Calculated properties

| Crystal | Case | Theory | Remark | Largest barrier from any local minimum along the path [eV] |
|---|---|---|---|---|
| AlN(0001), with NH2 on three in four of the top Al atoms and NH3 on the rest, carrying the product of N-H* + Ru(cymene)(chd) → N-Ru(cymene)(chd·H)* | reaction Ru(cymene)(chd·H)* + H2 → Ru(chd·H)(H2)* + cymene (with the co-reactant's H-H bond parted), 1.00 nm² surface unit cell | rev-vdW-DF2//r2SCAN+rVV10 | not checked against measurements; a lower path may exist; a structure isn't fully relaxed; crowded by its periodic images; the ligand could probably leave far faster unaided; the polar slab has an unscreened field; the precursor's own reaction is doubtful; the reference surface relaxed to a lower form | 0.15 |